Simulation summary

1. Sr2PtAuGa12 (space group I4/mmm), +1% biaxial strain in the (100) plane: PET-OMat-S (machine-learned potential) energy relative to the unstrained cell 0.875 meV/atom, mean in-plane stress, positive in tension 0.754 GPa
2. MgCdGe (space group F-43m), ε_[111] = +1.5%, uniaxial: r²SCAN+D3(BJ)-ATM+SOC energy relative to the unstrained cell 1.475 meV/atom, uniaxial stress, positive in tension 1.457 GPa
3. GaBNAs (space group Cmm2): r²SCAN+D3(BJ) formation energy -0.1 eV per atom
4. AgCu (space group P21/m), +1.5% uniaxial strain along [001]: MACE-MPA-0 (machine-learned potential) energy relative to the unstrained cell 0.779 meV/atom, uniaxial stress, positive in tension 1.086 GPa
5. Cu<sub>3</sub>TaS<sub>3</sub>Te (space group R3m): PBEsol volume 21 Å³ per atom
6. CuGa<sub>4</sub>MnSe<sub>8</sub> (space group R3m), lattice parameters set to CuIn<sub>4</sub>MnSe<sub>8</sub> values: HSE06 density of states within about 0.4 eV of the Fermi level 0.157 states/eV per atom, spin polarisation near the Fermi level 89.72 %, largest spin moment on one atom 4.463 μB
7. Ni3Si (space group Pm-3m), -1% biaxial strain in the (110) plane: LDA density of states within about 0.2 eV of the Fermi level 0.515 states/eV per atom, mean Fermi velocity 1.549 10⁵ m/s, energy relative to the unstrained cell 3.104 meV/atom, mean in-plane stress, positive in tension -4.920 GPa
8. Cd2Hg2SeTe3 (space group Fmm2): PET-OMAD-S (machine-learned potential) bulk modulus 43 GPa